Simulation summary

formula	space group	functional	mean atomic volume [Å3/atom]
MgK2I4	I4/mmm	r²SCAN	42